{"compound": "Rh deposition on the (111) face of Rh via thermal ALD half-cycles of Rh(acac)3 and Zn(C2H5)2", "system": "doses: 10 Pa for 2 s then 100 Pa for 10 s, with 5 s purges, acac: acetylacetonate", "method": "a mean-field microkinetic model on optB88-vdW//rev-vdW-DF2 (worse than guessing on published processes)", "remark": "this model missed its lab check; the model has no sink for the precursor's carbon, so any that stays limits growth; saturation is unsure, as dense layers rebuild the surface; no growth of Rh, with solid C favoured; that may be false, as this functional puts deposition too far uphill", "net Rh deposition per ALD cycle at 200 °C [atoms/nm²]": 0.00, "net Rh deposition per ALD cycle at 300 °C [atoms/nm²]": 0.00, "net Rh deposition per ALD cycle at 400 °C [atoms/nm²]": 0.00}